Relaxed structures from a DFT study of interstitial H near the interface of nitrided SiO2 on Si0.75Ge0.25(110) strained to Si

They can include metastable forms and reference structures, such as a clean host or a free molecule. Learned potentials proposed many of the starting structures, and made any amorphous part.

A periodic cell (Ge48H9N16O136Si262, charge +1), relaxed in HSE06:
471
Lattice="10.8886 11.5491 0 -10.8886 11.5491 0 -0.7137 -0.4219 31.6983" pbc="T T T"
Si 1.36 7.776 0.523
Si 1.356 19.327 0.537
Si 2.522 5.641 0.69
Si 2.521 17.196 0.698
Si -2.916 5.513 0.934
Si -4.184 7.492 0.915
Si 6.704 7.491 0.915
Si -8.067 9.543 0.897
Si 2.832 9.541 0.875
Si -4.336 11.333 0.943
Si 6.555 11.336 0.936
Si -3.13 13.316 0.873
Si 7.76 13.32 0.875
Si -2.92 17.06 0.935
Si -2.916 9.452 1.04
Si 7.972 9.452 1.04
Si 1.259 11.349 0.999
Si -9.632 11.353 1.013
Si 1.074 3.853 1.108
Si -8.534 13.438 1.085
Si 2.347 13.44 1.086
Si 1.07 15.408 1.11
Si -4.368 15.245 1.158
Si 6.521 15.25 1.158
Ge -0.082 7.609 2.622
Ge -0.089 19.156 2.627
Si -1.571 1.781 2.723
Si 3.784 5.72 2.746
Si -1.572 13.327 2.718
Si -1.561 5.697 2.835
Si -1.567 17.244 2.837
Si 3.786 17.273 2.75
Ge -5.572 7.536 2.871
Ge 5.314 7.534 2.869
Si -6.922 9.497 2.907
Si -1.529 9.513 2.908
Si 3.966 9.496 2.893
Si -5.659 11.428 2.887
Si -0.163 11.42 2.891
Si 5.226 11.429 2.878
Si 10.722 11.422 2.9
Si -7.095 13.292 2.942
Si 3.79 13.294 2.94
Si -1.532 21.064 2.91
Si -0.291 3.755 2.957
Ge -5.783 15.293 3.013
Si -0.295 15.303 2.957
Ge 5.105 15.293 3.012
Si 2.503 5.674 4.725
Si 1.14 7.566 4.73
Si -2.936 13.355 4.683
Si 7.95 13.356 4.683
Si 2.501 17.223 4.727
Si 1.138 19.116 4.734
Si 1.149 3.757 4.807
Si -2.897 5.683 4.788
Ge -8.367 9.495 4.81
Ge 2.523 9.496 4.801
Si -4.296 11.459 4.795
Si 6.59 11.46 4.79
Si -4.256 15.301 4.842
Si 1.147 15.306 4.805
Si 6.631 15.303 4.842
Si -2.9 17.231 4.79
Si -4.278 7.553 4.863
Si 6.609 7.552 4.862
Ge -2.912 9.504 4.852
Ge 7.973 9.505 4.852
Si -9.793 11.408 4.863
Si 1.095 11.408 4.857
Ge -8.417 13.333 4.893
Ge 2.47 13.333 4.893
Ge -1.604 1.785 6.689
Si -1.561 5.696 6.716
Si 3.892 5.656 6.66
Si -0.202 7.598 6.694
Ge -1.603 13.333 6.689
Si -1.562 17.245 6.718
Si 3.891 17.206 6.662
Si -0.204 19.147 6.697
Ge -0.187 3.758 6.769
Si -5.651 7.581 6.762
Si 5.237 7.581 6.76
Si -6.983 9.508 6.77
Si -1.568 9.493 6.816
Si 3.905 9.508 6.764
Si -5.603 11.409 6.764
Si -0.226 11.393 6.771
Si 5.285 11.409 6.76
Si 10.661 11.393 6.775
Ge -6.971 13.362 6.839
Ge 3.917 13.363 6.838
Si -5.598 15.313 6.762
Ge -0.187 15.308 6.77
Si 5.289 15.314 6.762
Si -1.57 21.042 6.816
Ge 2.526 5.664 8.638
Si 1.144 7.611 8.64
Ge 2.525 17.214 8.64
Si 1.143 19.161 8.643
Si 1.161 3.713 8.732
Ge -2.93 5.675 8.673
Si -4.32 7.612 8.708
Si 6.569 7.611 8.706
Si -8.344 9.486 8.689
Si -2.924 9.502 8.735
Si 2.544 9.486 8.684
Si 7.964 9.502 8.736
Ge -9.732 11.429 8.719
Si -4.272 11.42 8.705
Ge 1.157 11.428 8.716
Si 6.616 11.421 8.702
Si -2.942 13.347 8.682
Si 7.945 13.348 8.681
Si -4.286 15.266 8.69
Si 1.16 15.262 8.733
Si 6.602 15.267 8.69
Ge -2.93 17.223 8.674
Si -8.364 13.374 8.775
Si 2.525 13.375 8.774
Si -1.581 1.796 10.612
Si -0.185 3.685 10.645
Si 3.885 5.696 10.597
Si -5.653 7.595 10.641
Si -0.166 7.636 10.615
Si 5.236 7.595 10.639
Si -7.044 9.471 10.647
Si 3.845 9.471 10.643
Si -1.58 13.344 10.612
Si -0.185 15.234 10.647
Ge -5.657 15.286 10.642
Ge 5.231 15.287 10.642
Si 3.884 17.246 10.6
Si -0.167 19.186 10.618
Si -0.221 -0.119 10.673
Ge -1.516 5.668 10.656
Si -1.565 9.512 10.658
Ge -5.664 11.418 10.674
Si -0.221 11.43 10.671
Ge 5.224 11.418 10.67
Si -7.051 13.357 10.707
Si 3.837 13.357 10.706
Ge -1.516 17.217 10.657
Si -1.565 21.062 10.659
Ge 2.486 5.676 12.525
Si -2.944 13.344 12.531
Si 7.943 13.346 12.531
Ge 2.485 17.226 12.529
Si 1.147 3.691 12.574
Ge -2.949 5.667 12.634
Si -4.337 7.602 12.584
Si 1.121 7.636 12.584
Si 6.552 7.602 12.581
Si -8.362 9.516 12.592
Ge -2.925 9.513 12.638
Si 2.527 9.515 12.587
Ge 7.964 9.514 12.641
Si -9.719 11.424 12.575
Si 1.17 11.424 12.573
Si -4.29 15.243 12.587
Si 1.146 15.241 12.576
Si 6.596 15.244 12.589
Ge -2.949 17.216 12.635
Si 1.121 19.187 12.588
Si -4.304 11.457 12.656
Si 6.584 11.457 12.652
Si -8.365 13.334 12.655
Si 2.522 13.334 12.653
Ge -1.605 1.803 14.497
Si -0.236 3.747 14.46
Ge 3.931 5.656 14.485
Si -5.631 7.649 14.528
Si -0.222 7.598 14.53
Si 5.258 7.648 14.524
Si -6.989 9.56 14.516
Si 3.898 9.559 14.511
Ge -11.063 11.399 14.546
Ge -0.176 11.398 14.543
Ge -1.606 13.351 14.499
Si -5.655 15.216 14.48
Si 5.228 15.219 14.482
Si -0.237 15.296 14.463
Ge 3.926 17.209 14.492
Si -0.223 19.148 14.534
Si -1.549 5.67 14.567
Si -1.578 9.493 14.623
Si -5.599 11.433 14.64
Si 5.286 11.434 14.634
Si -7.023 13.314 14.613
Si 3.863 13.315 14.612
Si -1.55 17.219 14.57
Si -1.577 21.042 14.627
Si 1.11 3.727 16.343
Si 2.495 5.599 16.362
Ge 1.272 7.621 16.399
Si -4.226 7.669 16.416
Si 6.662 7.666 16.412
Si -8.306 9.601 16.45
Si 2.578 9.602 16.442
Si -4.356 15.24 16.398
Si 6.532 15.244 16.397
Si 1.102 15.28 16.352
Si 2.489 17.151 16.371
Ge 1.267 19.177 16.407
Ge -2.984 5.648 16.496
Ge -2.963 13.335 16.525
Ge 7.923 13.338 16.52
Si -8.462 13.368 16.504
Si 2.416 13.367 16.498
Ge -2.983 17.194 16.5
Si -2.818 9.523 16.63
Si 8.067 9.52 16.634
Si -9.778 11.422 16.554
Si 1.102 11.421 16.555
Si -4.31 11.351 16.667
Si 6.58 11.352 16.657
Si 3.916 5.641 18.171
Si -5.676 7.571 18.204
Si 5.208 7.568 18.195
Si 3.912 17.199 18.179
Si -0.161 3.783 18.281
Si -1.454 5.709 18.307
Si -5.683 15.267 18.297
Si -0.167 15.331 18.294
Si 5.196 15.269 18.291
Si -1.457 17.261 18.316
Si -1.543 1.878 18.425
Si -0.019 7.518 18.364
Si -7.092 9.389 18.449
Si 3.792 9.386 18.439
Si -7.147 13.335 18.441
Si 3.741 13.335 18.425
Si -1.548 13.424 18.436
Si -0.024 19.071 18.375
Si -0.243 -0.059 18.523
Si 5.068 11.445 18.532
Si -0.247 11.488 18.531
Si -1.414 9.396 18.595
Si -5.819 11.447 18.55
Si -1.417 20.955 18.601
O 0.937 3.982 19.511
O 0.937 15.53 19.52
O 6.301 15.535 19.525
O -4.567 15.558 19.511
H -2.39 1.936 19.649
O 3.186 5.851 19.634
O -8.149 8.912 19.64
O 2.739 8.911 19.633
O 3.188 17.408 19.645
O -4.947 7.459 19.673
O 5.942 7.472 19.666
H -2.399 13.481 19.656
O -10.181 11.787 19.833
O 0.723 11.79 19.83
O -1.828 5.928 19.924
O -1.83 17.501 19.932
N 0.64 7.106 19.975
O -2.267 9.049 19.968
N 0.641 18.659 19.983
O -2.268 20.657 20.001
O -5.269 11.958 20.073
O 5.63 11.96 20.061
N -7.734 12.968 20.102
N 3.163 12.976 20.098
Si 1.85 8.08 20.726
Si 1.853 19.633 20.735
Si -9.229 12.607 20.84
Si 1.666 12.61 20.84
Si -0.611 6.35 20.948
Si -6.277 12.842 21.038
Si 4.622 12.847 21.009
Si -0.608 17.906 20.956
Si 1.044 3.922 21.13
Si 1.044 15.476 21.14
Si -4.899 15.59 21.102
Si 5.968 15.602 21.11
Si 3.436 5.688 21.224
Si 5.9 7.137 21.235
Si -4.982 7.153 21.25
Si 3.431 17.252 21.237
O -5.943 14.398 21.321
O 4.952 14.386 21.374
O 0.892 2.35 21.485
N -5.712 5.56 21.528
Si -2.353 8.476 21.487
O 0.91 13.901 21.496
N -5.71 17.104 21.516
Si -2.367 20.01 21.481
O 1.122 9.252 21.59
O 1.11 20.803 21.588
O 2.503 4.435 21.651
O -3.478 7.343 21.73
O 2.507 15.989 21.658
O -3.482 18.876 21.718
N -0.224 4.892 21.812
N -0.224 16.45 21.817
O -3.581 3.578 21.924
N 2.82 7.172 21.886
O -1.066 7.579 21.914
O -3.568 15.125 21.913
N 2.816 18.729 21.903
O -1.07 19.146 21.917
O -5.762 8.312 22.077
O 5.142 8.306 22.079
O -8.886 11.678 22.106
O 2.047 11.675 22.094
O 8.201 9.746 22.434
O -2.592 9.781 22.383
O -6.213 12.212 22.518
O 4.75 12.183 22.502
O -2.646 12.476 22.535
O 8.134 12.448 22.584
Si -9.178 10.233 22.712
Si 1.726 10.234 22.709
Si -3.095 2.473 23.005
Si -7.087 8.14 22.986
Si 3.799 8.126 22.963
Si -3.09 13.991 22.996
O 3.097 9.553 23.247
O -7.825 9.549 23.27
Si -2.838 11.045 23.331
Si 8.115 11.026 23.35
Si -0.87 4.512 23.372
Si -0.884 16.067 23.378
O -1.702 3.085 23.546
O -1.722 14.67 23.566
O -1.922 5.629 23.866
O -10.261 10.432 23.868
O 0.69 10.442 23.891
O -4.341 11.062 23.941
Si -5.372 12.317 23.896
Si 5.433 12.459 23.91
O -4.411 13.667 23.939
O -1.904 17.222 23.87
O 6.474 13.704 23.982
O 6.527 11.095 24.101
O 0.472 4.466 24.283
O 0.47 16.024 24.279
O -6.647 7.587 24.446
O 4.237 7.58 24.429
O -1.813 10.877 24.56
O 9.055 10.855 24.614
O -4.137 6.839 24.74
O -4.131 18.43 24.748
H 6.308 10.539 24.883
Si -0.323 10.627 25.104
O -6.463 12.222 25.098
O 4.376 12.281 25.102
Si -0.302 22.163 25.138
Si -2.726 6.163 25.173
Si -2.724 17.724 25.175
Si -5.558 6.999 25.496
Si 5.322 6.998 25.482
O 0.8 6.814 25.61
O 0.794 18.356 25.627
Si 0.933 5.181 25.651
Si 0.923 16.721 25.655
O -6.092 5.549 25.912
O 4.819 5.558 25.934
O -1.825 7.306 25.863
O 0.077 11.952 25.948
O -1.835 18.867 25.889
O 0.068 0.403 25.958
O -0.185 9.303 26.031
O 2.405 4.641 26.052
H -2.999 5.048 26.09
O 2.39 16.173 26.061
H -3.017 16.605 26.076
O -0.182 20.844 26.054
Si -0.355 7.726 26.351
O 5.183 10.261 26.424
Si -0.355 19.262 26.375
O -5.876 10.145 26.537
Si -6.732 11.489 26.517
Si 4.156 11.509 26.529
O -0.222 4.75 26.701
O -0.237 16.29 26.698
Si 3.821 16.26 26.849
Si 3.83 4.704 26.852
O -5.337 7.756 26.92
O 5.507 7.827 26.875
O 2.694 10.946 26.927
O -8.254 11.043 26.92
O -6.222 14.88 27.068
O 4.66 14.88 27.066
Si -0.411 12.34 27.439
Si -0.403 0.798 27.458
Si 5.669 9.238 27.62
O -1.886 11.683 27.593
O 9.004 11.688 27.593
O -0.437 2.375 27.699
Si -5.245 9.187 27.66
O -6.179 12.403 27.712
O 4.69 12.417 27.72
O -0.426 13.915 27.709
O -0.268 7.473 27.945
O -3.718 9.663 27.884
O 7.203 9.664 27.866
O -0.268 19.017 27.968
Si -0.168 3.92 28.068
Si -0.178 15.465 28.07
O 3.567 5.348 28.316
Si -6.035 13.872 28.325
Si 4.844 13.893 28.338
O 3.563 16.895 28.316
Si -8.96 10.725 28.36
Si 1.923 10.702 28.363
O -10.239 11.695 28.5
O 0.663 11.685 28.465
O -9.387 9.189 28.617
O 1.513 9.17 28.631
Si -2.66 10.659 28.577
Si 8.246 10.667 28.589
O 1.288 4.139 28.701
O 1.274 15.709 28.708
O 4.804 9.317 29.001
O -1.255 4.532 29.092
O -6.063 9.216 29.085
O -1.271 16.076 29.087
Si 0.689 7.871 29.18
O -1.52 9.739 29.249
O -4.681 13.836 29.203
O 6.2 13.835 29.204
Si 0.701 19.437 29.189
O -7.24 14.278 29.3
O 3.637 14.289 29.306
O -1.511 21.295 29.261
Si 2.32 5.206 29.352
Si 2.316 16.768 29.355
O 1.735 6.691 29.468
O 1.752 18.261 29.474
O -7.899 11.045 29.551
O 2.964 11.07 29.558
O -3.426 11.553 29.677
O 7.453 11.557 29.669
O -2.29 2.401 29.991
O -2.284 13.944 30.009
Si -3.621 13.077 30.196
Si 7.266 13.082 30.2
Si -6.869 10.002 30.273
Si 4.015 10.037 30.257
Si -1.743 3.84 30.468
Si -1.747 15.39 30.469
N -0.098 8.027 30.714
H -8.178 12.531 30.736
H 2.686 12.552 30.726
N -0.09 19.585 30.724
Si -1.199 9.349 30.779
Si -1.194 20.9 30.793
N 2.65 4.649 30.937
Si -7.452 14.655 30.857
Si 3.431 14.667 30.866
N 2.647 16.209 30.941
O -2.79 4.807 31.224
O 3.152 9.079 31.244
O -5.889 10.873 31.208
O 5.015 10.883 31.187
O -2.793 16.359 31.224
O -7.757 9.073 31.267
O -0.503 3.493 31.412
H -5.789 7.113 31.42
H 5.101 7.116 31.418
N -8.266 13.285 31.408
N 2.622 13.295 31.413
O -0.498 15.063 31.41
O -2.59 8.953 31.467
O -0.541 10.662 31.473
O -6.008 14.895 31.512
O 4.88 14.902 31.511
O -2.593 20.5 31.463
O -0.55 22.217 31.489

A periodic cell (Ge48H9N16O136Si262, net moment 1 μB), relaxed in HSE06:
471
Lattice="10.8886 11.5491 0 -10.8886 11.5491 0 -0.7137 -0.4219 31.6983" pbc="T T T"
Si 1.353 7.778 0.524
Si 1.354 19.326 0.525
Si 2.52 5.645 0.688
Si 2.52 17.193 0.689
Si -2.925 5.51 0.932
Si -4.19 7.491 0.916
Si 6.698 7.491 0.917
Si -8.072 9.544 0.893
Si 2.816 9.544 0.892
Si -4.339 11.333 0.94
Si 6.548 11.333 0.939
Si -3.135 13.318 0.873
Si 7.753 13.317 0.875
Si -2.925 17.06 0.933
Si -2.92 9.451 1.04
Si 7.968 9.45 1.041
Si -9.641 11.352 1.004
Si 1.247 11.351 1.006
Si 1.069 3.858 1.106
Si -8.543 13.439 1.079
Si 2.344 13.438 1.081
Si 1.069 15.407 1.107
Si -4.374 15.246 1.157
Si 6.514 15.245 1.157
Ge -0.09 7.607 2.621
Ge -0.09 19.156 2.622
Si -1.578 1.78 2.72
Si 3.78 5.722 2.746
Si -1.578 13.33 2.72
Si 3.781 17.272 2.746
Si -1.569 5.695 2.834
Si -1.569 17.245 2.835
Ge -5.578 7.536 2.871
Ge 5.31 7.536 2.871
Si -6.927 9.498 2.904
Si -1.535 9.513 2.91
Si 3.961 9.498 2.903
Si -5.663 11.428 2.884
Si -0.172 11.422 2.897
Si 5.225 11.428 2.884
Si 10.718 11.422 2.896
Si -7.101 13.293 2.937
Si 3.788 13.293 2.938
Si -1.535 21.062 2.91
Si -0.296 3.755 2.956
Ge -5.788 15.294 3.012
Si -0.297 15.304 2.956
Ge 5.101 15.294 3.014
Si 2.499 5.675 4.725
Si 1.134 7.566 4.73
Si -2.94 13.357 4.683
Si 7.949 13.357 4.684
Si 2.499 17.224 4.725
Si 1.135 19.115 4.73
Si 1.145 3.758 4.805
Si -2.901 5.683 4.788
Ge -8.371 9.496 4.808
Ge 2.518 9.496 4.808
Si -4.3 11.46 4.794
Si 6.588 11.46 4.793
Si -4.261 15.302 4.841
Si 1.145 15.307 4.804
Si 6.628 15.302 4.842
Si -2.902 17.232 4.788
Si -4.282 7.553 4.862
Si 6.606 7.553 4.862
Ge -2.917 9.505 4.853
Ge 7.971 9.505 4.853
Si -9.797 11.409 4.859
Si 1.091 11.409 4.86
Ge -8.42 13.333 4.89
Ge 2.468 13.333 4.891
Ge -1.606 1.785 6.689
Si -1.563 5.696 6.716
Si 3.889 5.657 6.66
Si -0.205 7.598 6.695
Ge -1.606 13.335 6.689
Si -1.564 17.245 6.716
Si 3.889 17.206 6.66
Si -0.205 19.147 6.695
Ge -0.188 3.759 6.769
Si -5.653 7.581 6.761
Si 5.235 7.581 6.761
Si -6.985 9.508 6.768
Si -1.571 9.494 6.816
Si 3.903 9.508 6.768
Si -5.605 11.409 6.763
Si -0.229 11.394 6.773
Si 5.283 11.409 6.763
Si 10.66 11.394 6.773
Ge -6.974 13.363 6.837
Ge 3.914 13.363 6.837
Si -5.601 15.314 6.762
Ge -0.188 15.308 6.769
Si 5.288 15.314 6.763
Si -1.571 21.043 6.816
Ge 2.525 5.665 8.639
Si 1.143 7.612 8.641
Ge 2.525 17.214 8.639
Si 1.143 19.161 8.641
Si 1.16 3.713 8.732
Ge -2.93 5.675 8.674
Si -4.32 7.612 8.707
Si 6.568 7.612 8.707
Si -8.345 9.487 8.688
Si -2.925 9.503 8.735
Si 2.544 9.487 8.688
Si 7.963 9.503 8.735
Ge -9.733 11.429 8.717
Si -4.274 11.421 8.704
Ge 1.156 11.429 8.717
Si 6.615 11.421 8.704
Si -2.943 13.348 8.682
Si 7.945 13.348 8.682
Si -4.288 15.268 8.69
Si 1.16 15.263 8.732
Si 6.601 15.268 8.69
Ge -2.93 17.224 8.674
Si -8.364 13.375 8.774
Si 2.524 13.375 8.774
Si -1.58 1.796 10.612
Si -0.184 3.686 10.646
Si 3.885 5.697 10.598
Si -5.652 7.596 10.64
Si -0.165 7.637 10.616
Si 5.237 7.596 10.64
Si -7.043 9.472 10.646
Si 3.845 9.472 10.646
Si -1.58 13.345 10.612
Si -0.185 15.235 10.646
Ge -5.656 15.287 10.642
Ge 5.232 15.287 10.642
Si 3.885 17.246 10.598
Si -0.165 19.186 10.616
Si -0.22 -0.118 10.672
Ge -1.516 5.669 10.656
Si -1.565 9.514 10.658
Ge -5.664 11.419 10.674
Si -0.22 11.431 10.672
Ge 5.225 11.419 10.674
Si -7.051 13.358 10.706
Si 3.837 13.358 10.706
Ge -1.516 17.218 10.656
Si -1.565 21.063 10.658
Ge 2.487 5.677 12.528
Si -2.942 13.345 12.532
Si 7.946 13.345 12.532
Ge 2.487 17.226 12.528
Si 1.148 3.692 12.575
Ge -2.947 5.668 12.635
Si -4.335 7.603 12.583
Si 1.122 7.637 12.586
Si 6.553 7.603 12.582
Si -8.36 9.517 12.591
Ge -2.923 9.514 12.639
Si 2.529 9.517 12.591
Ge 7.966 9.514 12.639
Si -9.717 11.425 12.574
Si 1.171 11.425 12.573
Si -4.289 15.244 12.588
Si 1.148 15.241 12.575
Si 6.6 15.244 12.587
Ge -2.947 17.217 12.635
Si 1.122 19.187 12.586
Si -4.303 11.458 12.655
Si 6.586 11.458 12.655
Si -8.363 13.334 12.655
Si 2.525 13.335 12.655
Ge -1.603 1.803 14.499
Si -0.234 3.747 14.463
Ge 3.932 5.657 14.489
Si -5.628 7.649 14.526
Si -0.219 7.599 14.532
Si 5.261 7.649 14.526
Si -6.987 9.56 14.515
Si 3.902 9.56 14.514
Ge -11.06 11.399 14.544
Ge -0.172 11.399 14.543
Ge -1.604 13.352 14.499
Si -5.655 15.217 14.481
Si 5.234 15.217 14.48
Si -0.234 15.296 14.462
Ge 3.932 17.207 14.489
Si -0.219 19.148 14.532
Si -1.547 5.671 14.569
Si -1.575 9.493 14.623
Si -5.597 11.434 14.64
Si 5.291 11.434 14.639
Si -7.022 13.314 14.615
Si 3.867 13.314 14.614
Si -1.547 17.22 14.569
Si -1.575 21.043 14.623
Si 1.111 3.727 16.346
Si 1.11 15.276 16.346
Si 2.498 5.599 16.368
Ge 1.277 7.624 16.401
Si -4.223 7.669 16.413
Si 6.666 7.669 16.412
Si -8.303 9.601 16.448
Si 2.586 9.601 16.448
Si -4.355 15.243 16.398
Si 6.534 15.243 16.397
Si 2.497 17.148 16.367
Ge 1.276 19.173 16.401
Ge -2.98 5.647 16.498
Ge -2.962 13.337 16.523
Ge 7.926 13.337 16.523
Si -8.461 13.367 16.506
Si 2.426 13.367 16.504
Ge -2.98 17.197 16.499
Si -2.816 9.523 16.629
Si 8.073 9.523 16.629
Si -9.778 11.422 16.555
Si 1.11 11.421 16.553
Si -4.308 11.351 16.667
Si 6.581 11.351 16.666
Si 3.921 5.645 18.176
Si -5.673 7.57 18.201
Si 5.217 7.57 18.201
Si 3.92 17.195 18.175
Si -0.159 3.783 18.288
Si -1.447 5.712 18.308
Si -5.681 15.268 18.299
Si -0.159 15.332 18.287
Si 5.206 15.268 18.296
Si -1.447 17.261 18.308
Si -1.543 1.878 18.43
Si -0.01 7.52 18.369
Si -7.09 9.388 18.449
Si 3.799 9.388 18.449
Si -7.145 13.336 18.443
Si 3.743 13.336 18.44
Si -1.543 13.427 18.43
Si -0.01 19.069 18.369
Si -0.245 -0.06 18.526
Si 5.07 11.448 18.549
Si -0.245 11.488 18.524
Si -1.409 9.396 18.593
Si -5.819 11.448 18.551
Si -1.409 20.946 18.593
O 0.944 3.986 19.511
O 0.944 15.535 19.51
O -4.562 15.557 19.508
O 6.325 15.557 19.505
H -2.395 1.936 19.649
O 3.196 5.857 19.638
O -8.148 8.913 19.635
O 2.74 8.913 19.635
H -2.395 13.484 19.649
O 3.195 17.405 19.637
O -4.935 7.462 19.664
O 5.956 7.461 19.663
O -10.17 11.792 19.823
O 0.719 11.792 19.82
O -1.82 5.938 19.921
O -1.82 17.486 19.921
N 0.651 7.108 19.975
O -2.264 9.058 19.965
N 0.65 18.657 19.975
O -2.264 20.607 19.966
O -5.267 11.959 20.071
O 5.622 11.959 20.069
N -7.731 12.968 20.101
N 3.157 12.969 20.098
Si 1.858 8.083 20.737
Si 1.858 19.632 20.738
Si -9.228 12.608 20.842
Si 1.661 12.608 20.839
Si -0.603 6.355 20.949
Si -0.603 17.903 20.949
Si -6.273 12.845 21.038
Si 4.614 12.845 21.035
Si 1.05 3.929 21.133
Si 1.05 15.478 21.132
Si -4.893 15.594 21.102
Si 5.995 15.594 21.099
Si 3.447 5.697 21.231
Si -4.971 7.144 21.241
Si 5.919 7.144 21.241
Si 3.446 17.246 21.23
O -5.939 14.401 21.315
O 4.951 14.4 21.314
O 0.902 2.356 21.482
N -5.698 5.557 21.514
Si -2.348 8.479 21.483
O 0.902 13.904 21.481
N -5.698 17.107 21.515
Si -2.347 20.028 21.484
O 2.512 4.441 21.649
O 1.12 9.251 21.594
O 2.512 15.989 21.648
O 1.12 20.8 21.594
O -3.465 7.338 21.717
O -3.465 18.888 21.719
N -0.217 4.9 21.81
N -0.217 16.448 21.81
O -3.56 3.573 21.902
N 2.83 7.178 21.894
O -1.056 7.59 21.906
O -3.561 15.12 21.908
N 2.83 18.726 21.894
O -1.056 19.139 21.907
O -5.744 8.306 22.07
O 5.144 8.308 22.067
O -8.884 11.676 22.102
O 2.006 11.676 22.098
O -2.597 9.781 22.381
O 8.295 9.781 22.382
O -6.208 12.218 22.518
O 4.677 12.215 22.514
O -2.642 12.473 22.535
O 8.247 12.474 22.531
Si -9.167 10.231 22.72
Si 1.723 10.233 22.718
Si -3.083 2.443 22.988
Si -7.072 8.139 22.975
Si 3.817 8.141 22.974
Si -3.082 13.991 22.994
O -7.793 9.556 23.244
O 3.095 9.557 23.244
Si -2.836 11.044 23.333
Si 8.053 11.046 23.332
Si -0.878 4.52 23.371
Si -0.876 16.069 23.372
O -1.715 3.12 23.557
O -1.712 14.668 23.559
O -1.899 5.672 23.86
O -10.201 10.42 23.91
O 0.688 10.425 23.906
O -4.34 11.064 23.942
O 6.549 11.066 23.939
Si -5.368 12.321 23.897
Si 5.519 12.32 23.892
O -4.404 13.669 23.939
O 6.48 13.671 23.927
O -1.898 17.22 23.861
O 0.474 4.478 24.275
O 0.476 16.028 24.275
O -6.643 7.587 24.439
O 4.249 7.59 24.437
O -1.814 10.87 24.562
O 9.075 10.877 24.561
O -4.134 6.853 24.739
O -4.134 18.395 24.74
Si -0.325 10.621 25.115
O -6.46 12.23 25.099
O 4.429 12.23 25.096
Si -0.327 22.17 25.117
Si -2.724 6.168 25.167
Si -2.725 17.708 25.169
Si -5.556 7.001 25.492
Si 5.333 7.001 25.491
O 0.792 6.811 25.624
O 0.789 18.363 25.623
Si 0.923 5.178 25.652
Si 0.924 16.73 25.651
O -6.087 5.553 25.915
O 4.797 5.555 25.912
O -1.836 7.303 25.892
O -1.841 18.841 25.899
O 0.063 0.395 25.967
O -0.199 9.301 26.048
O 0.06 11.947 25.964
O -0.211 20.848 26.049
O 2.39 4.631 26.064
H -3.003 5.04 26.062
O 2.391 16.186 26.062
H -3.005 16.574 26.057
Si -0.362 7.723 26.365
Si -0.367 19.27 26.366
O 5.007 10.15 26.533
O -5.878 10.151 26.536
Si -6.735 11.495 26.516
Si 4.153 11.495 26.514
H -3.236 2.639 26.552
O -0.234 4.738 26.696
O -0.234 16.29 26.695
Si 3.824 4.708 26.845
Si 3.824 16.259 26.846
O -5.342 7.761 26.918
O 5.547 7.761 26.917
O -8.253 11.051 26.924
O 2.634 11.055 26.922
O -6.225 14.885 27.068
O 4.659 14.883 27.07
Si -0.414 0.787 27.459
Si -0.419 12.34 27.456
O -1.901 11.693 27.607
O 8.991 11.691 27.611
O -0.424 2.365 27.721
Si -5.252 9.19 27.657
Si 5.635 9.191 27.655
O -6.177 12.406 27.713
O 4.713 12.405 27.711
O -0.436 13.918 27.714
O -3.726 9.666 27.89
O 7.161 9.669 27.888
O -0.264 7.47 27.96
O -0.265 19.018 27.961
Si -0.177 3.917 28.067
Si -0.179 15.467 28.065
O 3.563 5.349 28.314
Si -6.04 13.877 28.323
Si 4.846 13.875 28.324
O 3.562 16.897 28.315
Si -8.967 10.726 28.357
Si 1.92 10.73 28.355
O -10.25 11.682 28.507
O 0.637 11.689 28.503
O -9.376 9.185 28.619
O 1.509 9.19 28.617
Si -2.67 10.662 28.583
Si 8.218 10.661 28.584
O 1.272 4.162 28.711
O 1.272 15.707 28.709
O -1.271 4.527 29.086
O -6.069 9.221 29.084
O 4.817 9.223 29.082
O -1.271 16.079 29.087
Si 0.702 7.889 29.179
O -4.688 13.841 29.207
O 6.194 13.838 29.216
Si 0.702 19.435 29.181
Si 2.317 5.221 29.349
O -1.532 9.74 29.256
O -7.247 14.28 29.299
O 3.638 14.277 29.299
Si 2.315 16.766 29.349
O -1.534 21.285 29.257
O 1.752 6.713 29.48
O 1.748 18.258 29.481
O -7.907 11.05 29.554
O 2.98 11.053 29.552
O -3.438 11.553 29.688
O 7.45 11.551 29.689
O -2.293 2.397 30.009
O -2.29 13.946 30.01
Si -3.628 13.079 30.196
Si 7.259 13.077 30.199
Si -6.876 10.007 30.269
Si 4.011 10.009 30.267
Si -1.752 3.842 30.465
Si -1.751 15.392 30.465
N -0.091 8.038 30.716
H -8.191 12.537 30.728
H 2.694 12.535 30.729
N -0.091 19.586 30.718
Si -1.203 9.35 30.782
Si -1.203 20.897 30.783
N 2.647 4.656 30.936
Si -7.46 14.659 30.853
Si 3.426 14.656 30.854
N 2.645 16.202 30.936
O -2.798 4.81 31.223
O -5.896 10.875 31.208
O 4.992 10.876 31.207
O -2.798 16.36 31.224
O -7.758 9.075 31.269
O 3.129 9.077 31.267
O -0.508 3.51 31.413
H -5.796 7.115 31.422
H 5.092 7.115 31.423
N -8.275 13.29 31.403
N 2.611 13.287 31.404
O -0.507 15.062 31.413
O -2.589 8.94 31.473
O -0.558 10.665 31.484
O -6.018 14.894 31.516
O 4.868 14.893 31.518
O -2.589 20.488 31.475
O -0.558 22.213 31.484
